Computed values

Task: estimate the GGA-PBEsol result for YCrRh6 (P4/mmm) (on the lattice of YCrPt6) (remark: doubtful).
Answer: largest spin moment on one atom 0.433 μB, magnetocrystalline anisotropy (positive for an easy axis) 0.005 meV/atom and magnetocrystalline anisotropy per volume (positive for an easy axis) 0.048 MJ/m³

Q: What does SevenNet-l3i5 (machine-learned potential) give for AgTeO3 (C2/m) (remark: doubtful: it includes the strain energy of another functional's geometry)?
A: The energy of formation is -0.59 eV/atom.

Q: What does r²SCAN give for Ba3As2Si2 (Immm)?
A: The density of states within about 0.2 eV of the Fermi level is 0.507 states/eV per atom.

Task: estimate the GGA-PBEsol result for V2Hf2O7 (C2/m).
Answer: energy of formation -2.75 eV/atom

Q: What does optB88-vdW give for Sc2PSb (P63/mmc)?
A: The volume is 21.9 Å³/atom.

Q: What does HSE give for FeCu3Ni3 (I4mm) (remark: doubtful: it relaxed to a cell whose proportions differ from the given one's by over 8%)?
A: The calculated band gap is 0.00 eV.

Task: estimate the HSE result for La3Al15Ge5O37 (Cc).
Answer: calculated band gap 4.03 eV

Task: estimate the HLE16 result for ZrTi2Pt3Si3 (P3m1) (+2% biaxial strain in the (0001) plane).
Answer: mean electron mass 0.49 m_e

Q: What does GGA-PBEsol give for Ca2MgCo2 (Immm) (remark: without LO-TO splitting)?
A: The top optical phonon is 297 cm-1.

Task: estimate the LDA result for Nb2Ni2GeSi (Pmc21) (remark: doubtful: it includes the strain energy of another functional's geometry).
Answer: energy of formation -0.67 eV/atom

Q: What does WC give for LaSiNbO6 (P-31c)?
A: The calculated smallest direct gap is 3.185 eV.

Task: estimate the HSE result for NiAgPd2Au2 (P3m1) (remark: doubtful).
Answer: volume 16.0 Å³/atom

Task: estimate the SOGGA result for RuIr3Co4 (C2/m) (spins 120° spiral).
Answer: net moment 0.00 μB/atom

Q: What does PBEsol+DMFT give for Ni5CuP (P4/mmm)?
A: The largest lasting moment of a d shell in the paramagnet is 0.271 μB, the largest instantaneous moment of a d shell is 1.010 μB and the mass enhancement of the quasiparticles is 1.554.

Q: What does r²SCAN give for LaCoO3 (lanthanum cobaltite) (Imma)?
A: The density of states within about 0.2 eV of the Fermi level is 0.107 states/eV per atom, the spin polarisation near the Fermi level is 94.97 % and the largest spin moment on one atom is 1.929 μB.

Q: What does LDA give for Rb2GeClBr5 (I4mm) (+1.6% biaxial strain in the (001) plane)?
A: The calculated smallest direct gap is 0.935 eV.